Crystal & Symmetry & System & Functional & Remark & Result \\
\hline
Mg-substituted m-phase ZrO₂ (P21/c) with a Mg cation fraction of 3.12% and a compensating O-vacancy fraction of 1.56% & - & polar-phase (001) in-plane lattice, ε∥ = 0%, this phase in its lowest-energy epitaxial orientation, single quasirandom Zr₃₁MgO₆₃ supercell & r²SCAN+rVV10 & - & mean Bader charge of Mg 1.77 e; mean Bader charge of Zr 2.68 e; mean Bader charge of O -1.35 e \\
monoclinic hafnium oxide & P2₁/c, No. 14 & Fe in an interstitial position, charge +2, spin 2, about Ci symmetry, nucleus: O with 1 Fe at 1.94 Å and 3 Hf at 2.16 to 2.21 Å, 1.94 Å from the atom with the most spin, mean of 2 alike & DD-PBE0 on HSE06 geometries & - & isotropic ¹⁷O hyperfine coupling a -11.0 MHz; axial ¹⁷O hyperfine coupling b (A∥ = a + 2b) -1.60 MHz; quadrupole coupling eQVzz/h of ¹⁷O 1.97 MHz; net spin on the atom (in its Voronoi cell) 0.099 electrons \\
short-circuited Al/BaTiO₃/Al heterostructure (tetragonal P4mm film, all layers (001)-oriented) & - & 17 cation planes thick, ending in TiO2, fcc Al strained to fit the film, abrupt single-domain model, planes counted from the interface that the polarization points away from & r²SCAN+rVV10 & not checked against measurements & density of states at the Fermi level in cation plane 13 0.49 per eV per cation; density of states at the Fermi level in cation plane 14 0.0073 per eV per cation; density of states at the Fermi level in cation plane 15 0.55 per eV per cation; density of states at the Fermi level in cation plane 16 0.015 per eV per cation; density of states at the Fermi level in cation plane 17 0.85 per eV per cation \\
cubic Li₂AuGa & F4̄3m, No. 216 & Fuchs–Sondheimer p = 0, no grain-boundary scattering, averaged over orientations & PBEsol + a Boltzmann size-effect model & not checked against measurements; its bulk resistivity comes from a calculation that missed its lab check & thin-film resistivity at 295 K (5 nm thick) 16.3 μΩ cm; thin-film resistivity at 295 K (10 nm thick) 12.4 μΩ cm; thin-film resistivity at 295 K (20 nm thick) 10.2 μΩ cm; thin-film resistivity at 295 K (50 nm thick) 8.93 μΩ cm \\
clean Ru(0001) & - & tricarbonyl(trimethylenemethane)ruthenium adsorbed on a full inhibitor layer of methanesulfonic acid (bound by MeSO3H → CH3SO3* + ½ H2; 5.7 per nm²), 1.57 nm² supercell & r²SCAN+rVV10 & - & shortest distance from the molecule's C to an inhibitor's H 2.66 Å; height of the precursor's Ru above the undisturbed layer's top heavy atom 3.3 Å; net Bader charge of the adsorbed molecule 0.00 e \\
a-CaMgSi₂O₆ & - & reaction Mg-O + H2O → Mg-OH + H-O of one molecule with one Mg-O bond, at one 2.1 Å bond picked for a low transition state, with the attacked Mg bonded to 4 O, and the leaving O to 1 Si, 1 Mg and 2 Ca at angles of 92°, 97° and 110° to the bond & r²SCAN+rVV10 & not checked against measurements; a learned potential made the glass; other bonds change too; the search is unsure in glasses with a metal; includes a lasting rearrangement of the glass & energy of the molecule beside the bond before it reacts (relative to the free gas and the empty glass) -0.55 eV \\
atomic H adsorbed on α-cristobalite SiO2(101) with 4.9 OCH3 per nm² & - & coverage 0.61 per nm², reacted: CH4 (with CH3 from the surface, unbound) & RPBE-D3//r²SCAN+rVV10 & not checked against measurements; other products may be lower & reactive adsorption energy from the gas (negative if exothermic) -1.69 eV \\
clean Cu(111) & - & reaction BuCN → C5H8N* + H* (by C-H scission; BuCN = pentanenitrile), 0.88 nm² supercell & r²SCAN+rVV10 & this method missed its lab check on barriers & activation barrier (from the adsorbed state) 1.23 eV; transition-state energy (relative to the separated reactants) 0.29 eV \\
interstitial O atom in the vicinity of the a-HfO₂/a-In₃GaZn₂O₈ interface & - & 1.8 Å into the amorphous In3GaZn2O8 from interface 1, bonded to 1 Hf + 1 In + 1 O at charge +2, bonded to 2 Hf + 1 Zn at charge -2 & HSE06 & one site in one model; a metastable level; the glass itself may hold the carrier; its depth differs with its charge; this method missed its lab check; includes rebonding & mass-weighted displacement ΔQ between the charge states (0/-1) 12.6 amu^½ Å \\
In-Ga-Zn oxide (amorphous, 2:1:1 metal atomic ratio) & - & O atom (bonded to 2 Ga and 1 Zn; 2.68 Å from the defect) at interstitial H (charge +1; as a hydroxyl; nearest metals Ga at 2.4 Å, In at 2.5 Å, Zn at 2.6 Å, In at 2.6 Å and Zn at 3.0 Å) & r²SCAN & such values missed their lab check; a learned potential made the glass; the sign means little, as η is near 1 & quadrupole coupling C_Q of ¹⁷O -4.70 MHz; field-gradient asymmetry η 0.90 \\
gaseous GaEt3(py) & - & py: pyridine & PBE0-D3(BJ) & - & dipole moment 5.83 D; HOMO energy -6.07 eV; calculated HOMO-LUMO gap 4.24 eV; zero-point energy 748.1 kJ/mol; standard entropy at 298 K 560 J/(mol K); harmonic wavenumber of the strongest infrared band 3017 cm-1 \\
β-Si₃N₄(0001) surface terminated with 6.0 OH nm⁻² and 6.0 NH nm⁻² & - & H2 adsorbed on a full inhibitor layer of bis(dimethylamino)dimethylsilane (bound by SiMe2(NMe2)2 + H* → SiC4H12N* + C2H7N; 2.0 per nm²), 1.50 nm² supercell & transition-state theory on r²SCAN+rVV10 & this method missed its lab check on layers' densities and losses; the slab has a lower form & log10 of the prefactor of molecular desorption in s⁻¹ (250 °C) 10.9; log10 of the rate constant of molecular desorption in s⁻¹ (150 °C) 11.6; log10 of the rate constant of molecular desorption in s⁻¹ (250 °C) 11.5; log10 of the rate constant of molecular desorption in s⁻¹ (350 °C) 11.4; log10 of the rate constant of molecular desorption in s⁻¹ (450 °C) 11.3 \\
In-Ga-Zn oxide (amorphous, 10:1:1 metal atomic ratio) & - & O atom (bonded to 4 In; to 3 In without the defect; 3.56 Å from the defect) at interstitial H (charge -1; as H on metal; nearest metals In at 1.8 Å, In at 1.8 Å, In at 3.2 Å, In at 3.3 Å and In at 3.5 Å) & r²SCAN & such values missed their lab check; a learned potential made the glass; usually not the lowest form at this charge; includes a lasting rearrangement of the glass & quadrupole coupling C_Q of ¹⁷O -3.73 MHz; field-gradient asymmetry η 0.88 \\
wurtzite GaN co-doped with Ca (4.17% of cation sites) and Ta (2.08% of cation sites) & - & zero stress, one Ga₄₅Ca₂TaN₄₈ special quasirandom structure (SQS), single-domain & HSE06 & not checked against measurements & elastic constant C11 338 GPa; elastic constant C12 130 GPa; elastic constant C13 102 GPa; elastic constant C33 355 GPa; elastic constant C44 92 GPa \\
silicon-I & - & Fe on a lattice site, charge +1, spin 3/2, about Cs symmetry, nucleus: Fe with 4 Si at 2.36 to 2.43 Å, part of the defect and with the most spin & r²SCAN on HSE06 geometries & transition-metal guests' couplings missed their lab check; not fully relaxed; another electronic state than HSE06's; may be spin-contaminated; sensitive to the k-mesh; the orbital term is left out, and may be large & isotropic ⁵⁷Fe hyperfine coupling a 0.82 MHz; axial ⁵⁷Fe hyperfine coupling b (A∥ = a + 2b) 1.06 MHz \\
InGaZnO₄ (amorphous, low density, 4.75 g/cm³) & - & O atom (bonded to 2 In and 1 Ga; to 1 In, 1 Ga and 1 Zn without the defect; 3.63 Å from the defect) at an O vacancy (charge +2; the missing O was bonded to 2 In and 1 Ga; nearest metals Ga at 2.0 Å, In at 2.4 Å, Zn at 2.8 Å, Ga at 2.8 Å and In at 2.8 Å) & r²SCAN & such values missed their lab check; a learned potential made the glass; includes a lasting rearrangement of the glass & quadrupole coupling C_Q of ¹⁷O 4.92 MHz; field-gradient asymmetry η 0.49 \\
gaseous Nb(NtBu)(OH)3 & - & name: (tert-butylimido)trihydroxoniobium & ωB97X-D3(BJ) & - & zero-point energy 4.540 eV \\
amorphous Ta₂O₅ film surface with an areal OH density of 4.7/nm² & - & reaction RuCpEt(CO)2 → Ru(C5H5)Et(CO)* + CO (RuCpEt(CO)2 = dicarbonyl(cyclopentadienyl)(ethyl)ruthenium), 1.27 nm² surface unit cell, gas-phase pressure of 10 Pa & transition-state theory on r²SCAN+rVV10 & this method missed its lab check on sticking probabilities; one patch of a glass that a learned potential made; the saddle may be that of another motion; the slab has a lower form; with estimated vibrations & log10 of the net rate per site in s⁻¹, ignoring competing reactions (150 °C) -14.0; log10 of the net rate per site in s⁻¹, ignoring competing reactions (250 °C) -11.7; log10 of the net rate per site in s⁻¹, ignoring competing reactions (350 °C) -10.1; log10 of the net rate per site in s⁻¹, ignoring competing reactions (450 °C) -8.9 \\
4H-silicon carbide & - & C-site vacancy neighboring a Si-site vacancy, 4H polytype, charge +1, spin 3/2, on the hexagonal site of C and the hexagonal site of Si, about C3v symmetry, nucleus: Si with 4 C at 1.85 to 1.89 Å, 1.85 Å from the atom with the most spin, mean of 3 alike & r²SCAN on HSE06 geometries & a state with opposed spins is lower; not HSE06's ground state; the isotropic part lacks core polarization & isotropic ²⁹Si hyperfine coupling a 10.5 MHz; axial ²⁹Si hyperfine coupling b (A∥ = a + 2b) 0.09 MHz \\
clean Ir(111) & - & surface Ir atom (bonded to 9 Ir, and to Zn of the adsorbate; level with the adsorbate-free surface's top heavy atom; one of 3 alike) beside reacted ZnMe2 (split into CH3Zn (on Ir) and CH3 (on Ir)), θ = 0.98 nm⁻² & r²SCAN on r²SCAN+rVV10 geometries & other products may be lower & Bader charge of Ir (ground state) -0.15 e; Bader charge of Ir (with the core hole, counting its charge) -0.30 e \\
adlayer of CH₃ on Si-terminated IrSi(011) (axes b < a < c) & - & surface cell area 1.57 nm² & optB88-vdW//rev-vdW-DF2 & not checked against measurements; a forced packing, past saturation & mean adsorption energy per adsorbate (negative if bound) (11.4 per nm²) -1.76 eV; mean adsorption energy per adsorbate (negative if bound) (12.1 per nm²) -1.61 eV \\
gas-phase dissociation Mo(NCMe)⁺ (rearranged) → Mo⁺ + MeCN & - & NCMe: acetonitrile & ωB97M-V//ωB97X-D3(BJ) & not checked against measurements & dissociation energy at 0 K 2.09 eV \\
gas-phase reaction Ge(NEt2)4 + H2O → Ge(NEt2)3(OH) + HNEt2 & - & - & PBE0-D3(BJ) & not checked against measurements & reaction enthalpy at 298 K -26.8 kJ/mol; reaction entropy at 298 K and 1 bar 58 J/(mol K) \\
the 180° domain wall on (31-40) in wurtzite BeO & - & an IDB* with a kink every 3½ cells, whose step moves those kinks, at +4% biaxial strain across the polar axis & HSE06 on r²SCAN+rVV10 geometries & not checked against measurements & wall energy 191 mJ/m²; barrier for the whole wall to move one step 119.8 mJ/m² \\
tetragonal (P42/nmc) ZrO₂ co-doped with Gd on 12.5% and Ge on 6.25% of the cation sites, with compensating vacancies on 3.12% of the O sites & - & σ = 0, single SQS configuration, Zr₂₆Gd₄Ge₂O₆₂ & HSE06 & not checked against measurements; the tetragonal cell is distorted, and is tetragonal only on average & mean optical permittivity 4.54 \\
wurtzite GaN with Ca on 8.33% of the cation sites and Zr on 8.33% of the cation sites & - & (0001) film at -2% biaxial strain, one quasi-random Ga40Ca4Zr4N48 cell, single domain & r²SCAN & not checked against measurements & piezoelectric constant e33 0.69 C/m²; piezoelectric constant e31 -0.59 C/m²; piezoelectric constant e15 -0.43 C/m²; piezoelectric constant e31,f of a clamped film -0.83 C/m² \\
hafnon (hafnium silicate) & - & C substitutional on Si & r²SCAN & - & Bader charge of the C atom (defect charge 0) 2.04 e; Bader charge of the C atom (defect charge -2) 0.90 e \\
phosphosilicate glass with one P to eight Si (modelled as Si32P4O74) & - & reaction P=O + HF → P(F)-OH of one molecule with one P=O bond, mean over 3 typical bonds & r²SCAN on r²SCAN+rVV10 geometries & barely checked against measurements; the glass is a bond-switching model; probably about 0.2 eV too low, to judge by coupled cluster on molecules & transition-state energy (relative to the free gas and the empty glass) 0.66 eV; activation barrier (from the molecule's lowest state beside the bond) 1.24 eV \\
aqueous speciation reaction [NbO(OH)₃(H₂O)₂] + H₂O₂ = [NbO(O₂)(OH)(H₂O)₃] + H₂O & - & ligand, in any protonation state: peroxide & PBE0-D3(BJ)/SMD//B3LYP-D4 with no outer waters & not checked against measurements, and ωB97M-V/SMD's mean absolute error on binding constants is 8.1 log units & log10 of the equilibrium constant at 25 °C 2.8 \\
amorphous Ga₂O₃ & - & O atom (bonded to 3 Ga at 1.84 to 1.88 Å), defect-free quenched configuration #1 & HSE06 on r²SCAN geometries & such values missed their lab check; a learned potential made the glass & quadrupole coupling C_Q of ¹⁷O 6.45 MHz \\
hexagonal indium phosphide & P6₃mc, No. 186 & (112̄0) IDB* & r²SCAN & not checked against measurements & fault energy 207 mJ/m² \\
Si substituting for Sc at the coincidence interface of Al3Sc(111) with two sheets of graphene & - & one solute atom per 0.87 nm², matched at 3:16 surface cells, rotated by 30°, graphene strained by 1.8% and 1.8% & r²SCAN+rVV10 & the same calculation in r2SCAN missed its lab check; an idealized interface, with no sites tried inside the graphene & Rice-Wang change in the work of separation per solute atom (negative if embrittling) (solute on the Al3Sc fracture surface) -0.30 eV; change in the work of separation per area (solute on the Al3Sc fracture surface) -0.06 J/m² \\